Calculated properties

ωB97M-V/C-PCM//B3LYP-D4 predicts that the Si-O bond hydrolysis of Si(OH)3-OH with H2SO4 assistance in aqueous medium (with 3 extra water molecules treated explicitly, 1 mol L⁻¹ preassembled etchant, via an associative pathway) (remark: this method missed its lab check) has a free energy of the pre-reaction complex with respect to the isolated reactants at 25 °C of 11.6 kJ mol⁻¹, a free energy of intermediate 1 (adduct) at 25 °C with respect to the separated reactants of 46.7 kJ mol⁻¹, a Gibbs energy ΔG of the 2nd intermediate (addition complex) relative to the infinitely separated reactants at 25 °C of 53.0 kJ mol⁻¹, a Gibbs free energy change from the isolated reactants to transition state 3 (silicon–oxygen bond scission) at 25 °C of 56.2 kJ mol⁻¹ and a Gibbs energy ΔG of the post-reactive complex relative to the reactants at infinite separation (25 °C) of 12.6 kJ mol⁻¹.
r2SCAN-D4/SMD//B3LYP-D4 gives the Si-Si bond of the silicon cluster model SiH3-SiH3 undergoing oxidation by Br2 in aqueous solution (oxidation in a single elementary step, 1 molar etchant, 3 more waters included explicitly) (remark: this method missed its lab check) a free energy of the pre-reaction complex with respect to the isolated reactants at 25 °C of 35.2 kJ mol⁻¹, a Gibbs energy of the transition state relative to the separated reactants (Si-O forms, Si-Br forms, Si-Si breaks and Br-Br breaks, 25 °C) of 52.4 kJ/mol and a Gibbs energy ΔG of the post-reactive complex relative to the reactants at infinite separation (25 °C) of -277.3 kJ mol⁻¹.
PBE0-D3(BJ)/SMD//B3LYP-D4 predicts that the aqueous oxidation of the Ge-Si bond of GeH(SiH3)(OH)-SiH3 (a cluster model of SiGe) by ClO⁻ (3 further explicit waters, etchant at 1 mol/L, multistep oxidation) (remark: this method missed its lab check) has a free energy of the pre-reaction complex with respect to the isolated reactants at 25 °C of 18.0 kJ mol⁻¹, a ΔG of TS1 for Si-O bond formation at 25 °C with respect to the separate reactants of 40.9 kJ mol⁻¹, an intermediate Gibbs free energy w.r.t. reactants at infinite separation (unbroken bond, 25 °C) of 31.9 kJ mol⁻¹, a Gibbs energy of the second transition state relative to the separated reactants (Ge-O forms, Ge-Si breaks and O-Cl breaks, 25 °C) of 36.8 kJ/mol and a Gibbs energy ΔG of the post-reactive complex relative to the reactants at infinite separation (25 °C) of -389.5 kJ mol⁻¹.
ωB97M-V/SMD//B3LYP-D4 gives the cleavage of the Ge-H bond of GeH(SiH3)2-H (a cluster model of SiGe) by OH⁻ with N(CH3)4⁺ in aqueous solution (3 additional explicit water molecules, 1 M preassociated etchant, direct pathway without adduct formation) (remark: this method missed its lab check) a free energy of the pre-reaction complex with respect to the isolated reactants at 25 °C of 25.7 kJ mol⁻¹, a G(intermediate) − G(separated reactants) at 25 °C (bond broken, new group on the center) of 110.4 kJ mol⁻¹, a ΔG‡(TS2, H transfer) measured from the separated reactants at 25 °C of 112.4 kJ mol⁻¹ and a Gibbs energy ΔG of the post-reactive complex relative to the reactants at infinite separation (25 °C) of 18.5 kJ mol⁻¹.
ωB97M-V/SMD//B3LYP-D4 predicts that aqueous Zr-O scission with OH⁻ as the etching species (Zr(OH)3-OZr(OH)3 cluster for ZrO2) (no added explicit water, 1 mol L⁻¹ etchant, hydrolytic cleavage path) (remark: this method missed its lab check; includes the metal's uptake of water; the metal may hold too few waters; with so few waters the separated reactants lie too high, so the etchant seems too reactive; forms with a further bridge, which can be much lower, were left out) has a free energy of the pre-reaction complex with respect to the isolated reactants at 25 °C of -90.8 kJ mol⁻¹, a Gibbs energy of the activated complex for zirconium–oxygen bond rupture minus that of the isolated reactants at 25 °C of -8.2 kJ mol⁻¹ and a Gibbs energy ΔG of the post-reactive complex relative to the reactants at infinite separation (25 °C) of -8.8 kJ mol⁻¹.
ωB97M-V/SMD//B3LYP-D4 predicts that the Si-Si bond-breaking attack of HF2⁻(aq) on the SiH2(SiH3)-SiH3 cluster model of silicon (etchant at 1 mol/L, no additional explicit waters, associative path) (remark: this method missed its lab check; with so few waters the separated reactants lie too high, so the etchant seems too reactive) has a free energy of the pre-reaction complex with respect to the isolated reactants at 25 °C of 23.2 kJ mol⁻¹, a ΔG of TS1 for Si-F bond formation at 25 °C with respect to the separate reactants of 69.1 kJ mol⁻¹, a free energy of intermediate 1 (adduct) at 25 °C with respect to the separated reactants of 51.4 kJ mol⁻¹, a second-intermediate free energy referenced to the free reactants (bond broken, entering group bonded to the centre, 25 °C) of 73.6 kJ mol⁻¹ and a Gibbs energy ΔG of the post-reactive complex relative to the reactants at infinite separation (25 °C) of -82.6 kJ mol⁻¹.
PBE0-D3(BJ)/SMD//B3LYP-D4 gives aqueous Si-O scission with OH⁻ as the etching species (SiF3-OSiH3 cluster for SiO2) (etchant at 1 mol/L, no additional explicit waters, associative path) (remark: this method missed its lab check; with so few waters the separated reactants lie too high, so the etchant seems too reactive) a free energy of the pre-reaction complex with respect to the isolated reactants at 25 °C of 16.9 kJ mol⁻¹, a Gibbs free energy of the intermediate (adduct) relative to the separated reactants at 25 °C of -131.8 kJ mol⁻¹, a free-energy change from the separated reactants to the second transition state (Si–O bond scission accompanied by hydrogen transfer) at 25 °C of -44.2 kJ mol⁻¹ and a Gibbs energy ΔG of the post-reactive complex relative to the reactants at infinite separation (25 °C) of -95.4 kJ mol⁻¹.
PBE0-D3(BJ)/SMD//B3LYP-D4 gives the splitting of the silicon–chlorine bond of Si(SiH3)3–Cl (a cluster mimicking silicon etched with a halogen) by HF2⁻ in water (1 M etchant, 2 more waters treated explicitly, associative channel) (remark: this method missed its lab check) a free energy of the pre-reaction complex with respect to the isolated reactants at 25 °C of 26.0 kJ mol⁻¹, a Gibbs free energy of the intermediate (adduct) relative to the separated reactants at 25 °C of -0.5 kJ mol⁻¹ and a Gibbs energy ΔG of the post-reactive complex relative to the reactants at infinite separation (25 °C) of -12.9 kJ mol⁻¹.
PBE0-D3(BJ)/SMD//B3LYP-D4 gives hydrolysis of the Sc–O bond in the Sc2O3 cluster model Sc(OH)2(H2O)-OSc(OH)2(H2O) by H2O in aqueous solution (model with 3 extra explicit waters, bond hydrolysis in pure water) (remark: this method missed its lab check; includes the metal's uptake of water; the metal may hold too few waters; forms with a further bridge, which can be much lower, were left out) a free energy of the pre-reaction complex with respect to the isolated reactants at 25 °C of -45.1 kJ mol⁻¹, a Gibbs energy of the activated complex for scandium–oxygen bond rupture minus that of the isolated reactants at 25 °C of -16.8 kJ mol⁻¹ and a Gibbs energy ΔG of the post-reactive complex relative to the reactants at infinite separation (25 °C) of -27.9 kJ mol⁻¹.
r2SCAN-D4/SMD//B3LYP-D4 gives Si–N bond cleavage by F⁻ in the silicon nitride cluster model Si(OH)3-NHSiH3 in aqueous solution (1 M etchant, 6 more waters treated explicitly, associative channel) (remark: this method missed its lab check) a free energy of the pre-reaction complex with respect to the isolated reactants at 25 °C of -2.4 kJ mol⁻¹, a ΔG of TS1 for Si-F bond formation at 25 °C with respect to the separate reactants of 28.6 kJ mol⁻¹, a free energy of intermediate 1 (adduct) at 25 °C with respect to the separated reactants of 18.2 kJ mol⁻¹, a ΔG‡(TS2, H transfer) measured from the separated reactants at 25 °C of 34.3 kJ mol⁻¹, a Gibbs energy ΔG of the 2nd intermediate (addition complex) relative to the infinitely separated reactants at 25 °C of 30.0 kJ mol⁻¹ and a G_rel of the 3rd intermediate (adduct, T = 25 °C, zero at isolated reactants) of 19.7 kJ mol⁻¹.
r2SCAN-D4/SMD//B3LYP-D4 predicts that the aqueous cleavage of the Si-Si bond of Si(OH)F-Si on an edge of a ten-atom silicon cage capped with H, as on a (100) face (a cluster model of silicon), by water (helped by NH3) (1 M etchant, 3 more waters treated explicitly, associative channel) (remark: this method missed its lab check) has a free energy of the pre-reaction complex with respect to the isolated reactants at 25 °C of -7.5 kJ mol⁻¹, a Gibbs energy of activation for TS1 measured from the separated reactants (Si-O formation and H transfer, 25 °C) of 36.4 kJ mol⁻¹, a free energy of intermediate 1 (adduct) at 25 °C with respect to the separated reactants of 1.8 kJ mol⁻¹, a ΔG(TS2, Si–Si cleavage) vs. separated reactants at 25 °C of 27.0 kJ mol⁻¹, a second-intermediate free energy referenced to the free reactants (bond broken, entering group bonded to the centre, 25 °C) of -7.1 kJ mol⁻¹ and a TS3 free energy referenced to the free reactants (H transfer, 25 °C) of -7.6 kJ mol⁻¹.
DLPNO-CCSD(T)/CBS//B3LYP-D4 plus ωB97M-V/SMD solvation gives hydrolytic cleavage of the B–N bond of the BN cluster B(OH)2-NHBH2 in aqueous solution (+3 explicit H2O, pure H2O, associative) (remark: this method missed its lab check) a free energy of the pre-reaction complex with respect to the isolated reactants at 25 °C of 15.8 kJ mol⁻¹, a ΔG(TS2, 3 H transfers) vs. separated reactants at 25 °C of 108.4 kJ mol⁻¹, a Gibbs energy ΔG of the 2nd intermediate (addition complex) relative to the infinitely separated reactants at 25 °C of 67.9 kJ mol⁻¹ and a Gibbs energy ΔG of the post-reactive complex relative to the reactants at infinite separation (25 °C) of -13.7 kJ mol⁻¹.
ωB97M-V/SMD//B3LYP-D4 gives aqueous-phase scission of the silicon–nitrogen bond in SiF3-NHCH3 (a molecular model for SiCN) by the F⁻ ion (1 M etchant, 3 more waters treated explicitly, associative channel) (remark: this method missed its lab check) a free energy of the pre-reaction complex with respect to the isolated reactants at 25 °C of 25.4 kJ mol⁻¹, a free energy of intermediate 1 (adduct) at 25 °C with respect to the separated reactants of -26.4 kJ mol⁻¹, a Gibbs energy ΔG of the 2nd intermediate (addition complex) relative to the infinitely separated reactants at 25 °C of 12.0 kJ mol⁻¹, a G_rel of the 3rd intermediate (adduct, T = 25 °C, zero at isolated reactants) of -80.4 kJ mol⁻¹, a fourth transition-state free energy with respect to infinitely separated reactants (silicon–nitrogen bond cleavage, 25 °C) of -36.7 kJ mol⁻¹ and a Gibbs energy ΔG of the post-reactive complex relative to the reactants at infinite separation (25 °C) of -74.8 kJ mol⁻¹.
PBE0-D3(BJ)/SMD//B3LYP-D4 gives the aqueous oxidation of the Ge-H bond of Ge(GeH3)3-H (a cluster model of germanium) by peracetic acid with HF (one-step oxidation mechanism, with 3 additional explicit waters, etchant as a preformed complex at 1 M) (remark: this method missed its lab check) a free energy of the pre-reaction complex with respect to the isolated reactants at 25 °C of 17.6 kJ mol⁻¹, a free energy of activation (ΔG‡) measured from the separate reactants for rupture of the Ge-H and O-O bonds to give new Ge-O and H-O bonds at 25 °C of 86.9 kJ mol⁻¹ and a Gibbs energy ΔG of the post-reactive complex relative to the reactants at infinite separation (25 °C) of -342.5 kJ mol⁻¹.
PBE0-D3(BJ)/SMD//B3LYP-D4 predicts that the aqueous oxidation of the Ge-Si bond of Ge(OH)F2-SiH3 (a cluster model of SiGe) by HO2⁻ (3 further explicit waters, etchant at 1 mol/L, multistep oxidation) (remark: this method missed its lab check) has a free energy of the pre-reaction complex with respect to the isolated reactants at 25 °C of -14.6 kJ mol⁻¹, a ΔG(separated reactants → TS1) for Ge-O formation with 2 H transfers at 25 °C of 12.5 kJ mol⁻¹, a free energy of intermediate 1 (adduct) at 25 °C with respect to the separated reactants of 12.0 kJ mol⁻¹, a Gibbs free energy of the second intermediate (bond cleaved, nothing in its place) relative to the separated reactants at 25 °C of -90.0 kJ mol⁻¹, a Gibbs energy of the third transition state relative to the separated reactants (2 Ge-O bonds form and O-O breaks, 25 °C) of -38.1 kJ/mol and a Gibbs energy ΔG of the post-reactive complex relative to the reactants at infinite separation (25 °C) of -486.2 kJ mol⁻¹.
ωB97M-V/C-PCM//B3LYP-D4 predicts that the aqueous cleavage of the Zr-N bond of ZrF3-NH2 (a cluster model of the oxidised surface of a nitride of Zr) by HCl (3 further explicit waters, etchant at 1 mol/L, its parts already together, a path on which the metal first binds the new group) (remark: this method missed its lab check; includes the metal's uptake of water; the metal may hold too few waters) has a free energy of the pre-reaction complex with respect to the isolated reactants at 25 °C of -198.0 kJ mol⁻¹, a ΔG of TS1 for Zr-Cl bond formation at 25 °C with respect to the separate reactants of -179.4 kJ mol⁻¹, a relative free energy of the pre-cleavage intermediate carrying a new non-aqua ligand on the metal (25 °C, sum of isolated reactants set to zero) of -198.9 kJ mol⁻¹, a free-energy change from the separated reactants to the second transition state (Zr–N bond scission accompanied by hydrogen transfer) at 25 °C of -160.9 kJ mol⁻¹ and a Gibbs energy ΔG of the post-reactive complex relative to the reactants at infinite separation (25 °C) of -217.9 kJ mol⁻¹.
r2SCAN-D4/SMD//B3LYP-D4 predicts that aqueous-phase scission of the Si-N linkage of the cluster Si(NHSiH3)3-NH2 (model for Si3N4) by HO2⁻, keeping the anion's O-O bond unbroken (1 M etchant, 3 more waters treated explicitly, associative channel) (remark: this method missed its lab check) has a free energy of the pre-reaction complex with respect to the isolated reactants at 25 °C of 9.5 kJ mol⁻¹, a ΔG of TS1 for Si-O bond formation at 25 °C with respect to the separate reactants of 36.0 kJ mol⁻¹, a free energy of intermediate 1 (adduct) at 25 °C with respect to the separated reactants of 18.1 kJ mol⁻¹, a ΔG‡(TS2, H transfer) measured from the separated reactants at 25 °C of 30.5 kJ mol⁻¹ and a Gibbs energy ΔG of the post-reactive complex relative to the reactants at infinite separation (25 °C) of -33.3 kJ mol⁻¹.
LC-ωPBE-D3(BJ)/SMD//B3LYP-D4 gives the aqueous cleavage of the Si-O bond of Si(OH)3-OHf(OH)3 (a cluster model of a silicate of Hf) by H3PO4 (3 further explicit waters, etchant at 1 mol/L, associative path) (remark: this method missed its lab check; includes the metal's uptake of water; the metal may hold too few waters; forms with a further bridge, which can be much lower, were left out) a free energy of the pre-reaction complex with respect to the isolated reactants at 25 °C of -72.9 kJ mol⁻¹, a Gibbs energy of activation for TS1 measured from the separated reactants (Si-O formation and H transfer, 25 °C) of -17.3 kJ mol⁻¹, a free energy of intermediate 1 (adduct) at 25 °C with respect to the separated reactants of -20.1 kJ mol⁻¹, a ΔG‡(TS2, H transfer) measured from the separated reactants at 25 °C of -5.4 kJ mol⁻¹, a Gibbs energy ΔG of the 2nd intermediate (addition complex) relative to the infinitely separated reactants at 25 °C of -6.8 kJ mol⁻¹ and a G_rel of the 3rd intermediate (adduct, T = 25 °C, zero at isolated reactants) of -15.0 kJ mol⁻¹.
PBE0-D3(BJ)/SMD//B3LYP-D4 predicts that the aqueous cleavage of the Si-Si bond of SiH-Si at a corner of a ten-atom cage cut from silicon and capped with H, as on a (111) face (a cluster model of silicon) by water (helped by NH3) (3 further explicit waters, etchant at 1 mol/L, direct path with no adduct) (remark: this method missed its lab check) has a free energy of the pre-reaction complex with respect to the isolated reactants at 25 °C of 22.9 kJ mol⁻¹, a G_rel of TS1 (Si-O formation, Si-Si scission, H transfer, T = 25 °C, isolated reactants as zero) of 75.5 kJ mol⁻¹, a G(intermediate) − G(separated reactants) at 25 °C (bond broken, new group on the center) of 68.2 kJ mol⁻¹, a ΔG‡(TS2, H transfer) measured from the separated reactants at 25 °C of 83.4 kJ mol⁻¹ and a Gibbs energy ΔG of the post-reactive complex relative to the reactants at infinite separation (25 °C) of 1.2 kJ mol⁻¹.
ωB97M-V/C-PCM//B3LYP-D4 gives Ge cluster model GeH2(GeH3)-GeH3 undergoing Ge-Ge oxidation by HO2⁻ in water (oxidation in a single elementary step, 1 molar etchant, 6 more waters included explicitly) (remark: this method missed its lab check) a free energy of the pre-reaction complex with respect to the isolated reactants at 25 °C of 33.5 kJ mol⁻¹ and a Gibbs energy ΔG of the post-reactive complex relative to the reactants at infinite separation (25 °C) of -320.5 kJ mol⁻¹.
ωB97M-V/SMD//B3LYP-D4 gives the aqueous cleavage of the Si-O bond of Si(NH2)2(OH)-OSiH3 (a cluster model of silicon oxynitride) by OH⁻ with N(CH3)4⁺ (3 further explicit waters, etchant at 1 mol/L, its parts already together, associative path) (remark: this method missed its lab check) a free energy of the pre-reaction complex with respect to the isolated reactants at 25 °C of -2.9 kJ mol⁻¹, a ΔG of TS1 for Si-O bond formation at 25 °C with respect to the separate reactants of 44.9 kJ mol⁻¹, a Gibbs free energy of the intermediate (adduct) relative to the separated reactants at 25 °C of 10.7 kJ mol⁻¹, a Gibbs free energy of TS2 (Si–O bond cleavage) relative to the separated reactants at 25 °C of 36.0 kJ mol⁻¹ and a Gibbs energy ΔG of the post-reactive complex relative to the reactants at infinite separation (25 °C) of -5.5 kJ mol⁻¹.
LC-ωPBE-D3(BJ)/SMD//B3LYP-D4 gives the aqueous-phase reaction of HF plus H3PO4 with the low-k SiCOH model cluster Si(CH3)(OH)2–OSiH3 that breaks the Si–O bond (with 3 extra water molecules treated explicitly, 1 mol L⁻¹ preassembled etchant, via an associative pathway) (remark: this method missed its lab check) a free energy of the pre-reaction complex with respect to the isolated reactants at 25 °C of 20.7 kJ mol⁻¹.
r2SCAN-D4/SMD//B3LYP-D4 predicts that aqueous NH3-assisted H2O2 oxidation of the Si-H bond of Si(GeH3)3-H, a cluster model for SiGe (3 additional explicit water molecules, 1 M preassociated etchant, stepwise oxidation) (remark: this method missed its lab check) has a free energy of the pre-reaction complex with respect to the isolated reactants at 25 °C of 27.6 kJ mol⁻¹, a ΔG of TS1 for Si-O bond formation at 25 °C with respect to the separate reactants of 61.2 kJ mol⁻¹, a Gibbs free energy of the intermediate (adduct) relative to the separated reactants at 25 °C of 45.8 kJ mol⁻¹, a ΔG‡ of TS2 for H transfer with O–H formation, Si–H cleavage and O–O cleavage at 25 °C, measured from the separated reactants of 68.1 kJ mol⁻¹ and a Gibbs energy ΔG of the post-reactive complex relative to the reactants at infinite separation (25 °C) of -386.0 kJ mol⁻¹.
LC-ωPBE-D3(BJ)/SMD//B3LYP-D4 predicts that aqueous-phase H2SO5 oxidation of the Si-H bond in SiF3-H (3 additional explicit water molecules, 1 M preassociated etchant, stepwise oxidation) (remark: this method missed its lab check) has a free energy of the pre-reaction complex with respect to the isolated reactants at 25 °C of 30.2 kJ mol⁻¹, a Gibbs energy of activation for TS1 measured from the separated reactants (Si-O formation and H transfer, 25 °C) of 51.3 kJ mol⁻¹, a Gibbs free energy of the intermediate (adduct) relative to the separated reactants at 25 °C of 42.6 kJ mol⁻¹, a ΔG‡ of TS2 for H transfer with O–H formation, Si–H cleavage and O–O cleavage at 25 °C, measured from the separated reactants of 117.3 kJ mol⁻¹ and a Gibbs energy ΔG of the post-reactive complex relative to the reactants at infinite separation (25 °C) of -437.2 kJ mol⁻¹.
LC-ωPBE-D3(BJ)/SMD//B3LYP-D4 predicts that the aqueous cleavage of the Si-O bond of SiF-O at a bridgehead of the cage Si(OSiH2O)3SiH (a cluster model of SiO2) by F⁻ (1 M etchant, 3 more waters treated explicitly, associative channel) (remark: this method missed its lab check) has a free energy of the pre-reaction complex with respect to the isolated reactants at 25 °C of 42.9 kJ mol⁻¹, a ΔG of TS1 for Si-F bond formation at 25 °C with respect to the separate reactants of 47.7 kJ mol⁻¹, a Gibbs free energy of the intermediate (adduct) relative to the separated reactants at 25 °C of 16.0 kJ mol⁻¹, a Gibbs free energy of TS2 (Si–O bond cleavage) relative to the separated reactants at 25 °C of 61.4 kJ mol⁻¹ and a Gibbs energy ΔG of the post-reactive complex relative to the reactants at infinite separation (25 °C) of 4.5 kJ mol⁻¹.
r2SCAN-D4/SMD//B3LYP-D4 predicts that the aqueous cleavage of the Si-H bond of Si-H at a corner of a ten-atom cage cut from silicon and capped with H, as on a (111) face (a cluster model of silicon) by water (helped by H3PO4) (1 M etchant, 3 more waters treated explicitly, associative channel) (remark: this method missed its lab check) has a free energy of the pre-reaction complex with respect to the isolated reactants at 25 °C of 24.9 kJ mol⁻¹, a Gibbs free energy of the intermediate (adduct) relative to the separated reactants at 25 °C of 134.5 kJ mol⁻¹, a Gibbs free energy of TS2 (Si–H cleavage and 2 H transfers) relative to the separated reactants at 25 °C of 132.2 kJ mol⁻¹ and a Gibbs energy ΔG of the post-reactive complex relative to the reactants at infinite separation (25 °C) of -19.6 kJ mol⁻¹.
PBE0-D3(BJ)/SMD//B3LYP-D4 gives the aqueous cleavage of the Ga-O bond of Ga(OH)2(H2O)-OIn(OH)2(H2O) (a cluster model of an oxide of In, Ga, Zn or Sn, such as IGZO or ITO) by H3PO4 (3 further explicit waters, etchant at 1 mol/L, a path on which the metal first binds the new group) (remark: this method missed its lab check; includes the metal's uptake of water; the metal may hold too few waters; forms with a further bridge, which can be much lower, were left out) a free energy of the pre-reaction complex with respect to the isolated reactants at 25 °C of -77.6 kJ mol⁻¹, a Gibbs energy of activation for TS1 measured from the separated reactants (Ga-O formation and H transfer, 25 °C) of -60.7 kJ mol⁻¹ and a Gibbs free energy of TS2 (Ga–O bond cleavage) relative to the separated reactants at 25 °C of -40.8 kJ mol⁻¹.
ωB97M-V/SMD//B3LYP-D4 predicts that the aqueous cleavage of the Si-O bond of Si(OSiH3)(OH)2-OSiH3 (a cluster model of SiO2) by OH⁻ (2 further explicit waters, etchant at 1 mol/L, associative path) (remark: this method missed its lab check) has a free energy of the pre-reaction complex with respect to the isolated reactants at 25 °C of -26.9 kJ mol⁻¹, a Gibbs energy of activation for TS1 measured from the separated reactants (Si-O formation and H transfer, 25 °C) of 26.6 kJ mol⁻¹, a Gibbs free energy of the intermediate (adduct) relative to the separated reactants at 25 °C of -11.8 kJ mol⁻¹, a Gibbs free energy of TS2 (Si–O bond cleavage) relative to the separated reactants at 25 °C of 16.2 kJ mol⁻¹ and a Gibbs energy ΔG of the post-reactive complex relative to the reactants at infinite separation (25 °C) of -23.7 kJ mol⁻¹.
ωB97M-V/SMD//B3LYP-D4 predicts that the cleavage of the Si–O bond in the Al silicate model cluster SiF3-OAl(OH)2(H2O) by aqueous HF in the presence of H3O⁺ (with 3 extra water molecules treated explicitly, 1 mol L⁻¹ preassembled etchant, via an associative pathway) (remark: this method missed its lab check; includes the metal's uptake of water; the metal may hold too few waters; forms with a further bridge, which can be much lower, were left out) has a free energy of the pre-reaction complex with respect to the isolated reactants at 25 °C of -69.5 kJ mol⁻¹, a ΔG of TS1 for Si-F bond formation at 25 °C with respect to the separate reactants of -51.5 kJ mol⁻¹, a free energy of intermediate 1 (adduct) at 25 °C with respect to the separated reactants of -73.9 kJ mol⁻¹, a ΔG(TS2, 2 H transfers) vs. separated reactants at 25 °C of -36.0 kJ mol⁻¹, a Gibbs energy ΔG of the 2nd intermediate (addition complex) relative to the infinitely separated reactants at 25 °C of -52.9 kJ mol⁻¹ and a free energy of the Si–O bond-forming transition state TS3 relative to the isolated reactants at 25 °C of -40.9 kJ mol⁻¹.
LC-ωPBE-D3(BJ)/SMD//B3LYP-D4 gives the aqueous cleavage of the Si-Ge bond of SiH2(GeH3)-GeH3 (a cluster model of SiGe) by HF2⁻ (6 further explicit waters, etchant at 1 mol/L, associative path) (remark: this method missed its lab check) a free energy of the pre-reaction complex with respect to the isolated reactants at 25 °C of 24.9 kJ mol⁻¹, a ΔG of TS1 for Si-F bond formation at 25 °C with respect to the separate reactants of 64.1 kJ mol⁻¹, a free energy of intermediate 1 (adduct) at 25 °C with respect to the separated reactants of 65.2 kJ mol⁻¹, a second-intermediate free energy referenced to the free reactants (bond broken, entering group bonded to the centre, 25 °C) of 99.6 kJ mol⁻¹, a ΔG(INT3) vs. separated reactants (bond broken, new group on the center, 25 °C) of 101.6 kJ mol⁻¹ and a Gibbs energy ΔG of the post-reactive complex relative to the reactants at infinite separation (25 °C) of -35.4 kJ mol⁻¹.
r2SCAN-D4/SMD//B3LYP-D4 predicts that the aqueous cleavage of the Si-Si bond of SiH-Si under the dimer of a nine-atom cage cut from Si(100) and capped with H (a cluster model of silicon) by HF2⁻ (3 further explicit waters, etchant at 1 mol/L, associative path) (remark: this method missed its lab check) has a free energy of the pre-reaction complex with respect to the isolated reactants at 25 °C of 28.7 kJ mol⁻¹, a ΔG(separated reactants → TS1) for Si-F formation with 2 H transfers at 25 °C of 68.0 kJ mol⁻¹, a Gibbs free energy of the intermediate (adduct) relative to the separated reactants at 25 °C of 61.9 kJ mol⁻¹, a G(TS2) − G(separated reactants) for Si–Si cleavage with H transfer at 25 °C of 106.9 kJ mol⁻¹ and a Gibbs energy ΔG of the post-reactive complex relative to the reactants at infinite separation (25 °C) of -40.7 kJ mol⁻¹.
PBE0-D3(BJ)/SMD//B3LYP-D4 predicts that the aqueous cleavage of the Si-N bond of Si(NHSiH3)2F-NHSiH3 (a cluster model of silicon nitride) by acetic acid (1 M etchant, 3 more waters treated explicitly, associative channel) (remark: this method missed its lab check) has a free energy of the pre-reaction complex with respect to the isolated reactants at 25 °C of 24.7 kJ mol⁻¹, a ΔG of TS1 for Si-O bond formation at 25 °C with respect to the separate reactants of 54.8 kJ mol⁻¹, a Gibbs free energy of the intermediate (adduct) relative to the separated reactants at 25 °C of 26.5 kJ mol⁻¹, a Gibbs free energy of TS2 (Si–N bond cleavage) relative to the separated reactants at 25 °C of 48.3 kJ mol⁻¹ and a Gibbs energy ΔG of the post-reactive complex relative to the reactants at infinite separation (25 °C) of -4.7 kJ mol⁻¹.